Computed values

isolated slab with 6 metal-atom layers built from bulk ferroelectric Pca21 Hf₀.₅Zr₀.₅O₂ in the (001) orientation, polar axis c, Hf and Zr in alternate planes, with 1 HF taken up on each face per 26 Å² cell, faces named by its polarization as cut / r²SCAN on r²SCAN+rVV10 geometries (remark: not checked against measurements; the film left that phase as it relaxed, and what it became depends on the search; sensitive to the arrangement of H) / vacuum level difference between the polar faces (positive minus negative) 0.00 eV
an adlayer of PF3 on Pt(111), 1.29 nm² cell / rev-vdW-DF2 / average chemisorption or physisorption energy per adsorbate at 0.8 per nm², negative if bound -1.74 eV / average chemisorption or physisorption energy per adsorbate at 1.6 per nm², negative if bound -1.74 eV / average chemisorption or physisorption energy per adsorbate at 2.3 per nm², negative if bound -1.73 eV / average chemisorption or physisorption energy per adsorbate at 3.1 per nm², negative if bound -1.72 eV / average chemisorption or physisorption energy per adsorbate at 3.9 per nm², negative if bound -1.71 eV / average chemisorption or physisorption energy per adsorbate at 4.7 per nm², negative if bound -1.65 eV
the gas-phase dissociative ionization e⁻ + CFCl2Br → CFCl2⁺ + Br + 2 e⁻ / B2GP-PLYP-D3(BJ)//ωB97X-D3(BJ) (remark: this method's mean absolute error is over its lab check's limit) / 0 K thermochemical threshold energy 10.61 eV
dissociative electron attachment to gas-phase RuF₆ yielding RuF₅⁻ + F / B2GP-PLYP-D3(BJ)//ωB97X-D3(BJ) (remark: not checked against measurements; a ground state's spin is unsure) / 0 K thermochemical threshold energy -2.68 eV
w-Al₀.₆₇Sc₀.₃₃N with 6.25% Si and 2.08% compensating vacancies on the cation sublattice, stress-free, one quasi-random Al28Sc16Si3N48 cell, uniform polarization reversal through the layered hexagonal structure / LDA (remark: not checked against measurements) / activation barrier for ferroelectric switching 69.8 meV per formula unit / reaction energy of polarization switching, E_final − E_initial, without dopant rearrangement -3.3 meV per formula unit / half the switched polarization along c 110.9 μC/cm²
bare W(110), reaction [C4H7O]* + Mo(CO)6 → [C4H7O]Mo(CO)5* + CO at a full inhibitor layer of butanal (bound by butanal → C4H7O* + ½ H2; 4.0 per nm²), 1.48 nm² cell / optB88-vdW//r²SCAN+rVV10 (remark: not checked against measurements; the separated products may be too high) / overall energy change of reaction from isolated reactants to isolated products 1.32 eV
NiSi (Pnma), Na diffusing interstitially, axes b < a < c / r²SCAN / Bader charge on Na at the saddle point 0.75 e / magnetic moment of Na at the transition state 0.0 μB / relaxation volume at the saddle point 22.4 Å³ / shortest Na–Ni separation in the transition-state geometry 2.34 angstrom / shortest Na–Si separation in the transition-state geometry 2.45 angstrom
SiC (P6₃mc), B on C's site at the triple Shockley stacking fault (5,3) on (0001), 4H polytype, Zhdanov numbers counted towards the Si face, charge -1 / r²SCAN (VASP) (remark: not checked against measurements; uncertain by about 0.01 eV from the potential step across the fault) / energy change on moving the guest from a bulk cubic site on its lower-energy side of the polar fault to the site nearest the fault plane (negative if bound) 0.068 eV
[RuF(OH)(H₂O)₄]⁺ cation in water, octahedral, doublet / ωB97M-V/SMD//B3LYP-D4 with 12 explicit outer waters / summed IAO partial charge of the outer waters 0.42 e
Si dangling bond back-bonded to three C atoms near the Al₂O₃/4H-SiC(0001) interface, 0.9 Å into the 4H-SiC from interface 1, the Si face, (0001), of 4H-SiC against Al2O3, total charge +1, reaction: among the atoms of Si-H + H in a bond of the channel, a step that breaks C-H, Si-H and Al-O and forms O-H / HISS (remark: one path at one site in one model; a more direct path may be much lower; an end point may not be fully relaxed; more than one step, with one saddle converged; not checked against measurements) / Ea (forward) 0.16 eV
hydrogen interstitial (H_i) in amorphous Ga-Zn oxide with Ga:Zn = 1:2, mean over sites / DD-PBE0 (remark: a learned potential made the glass; not checked against measurements) / minimum single-hop proton migration barrier to another O, q = +1 0.64 eV
the reaction HCO* → CO* + H* on Al-terminated θ-CuAl2(001) / optB88-vdW//rev-vdW-DF2 (remark: not checked against measurements) / reaction energy at infinite separation of the adsorbed species 1.23 eV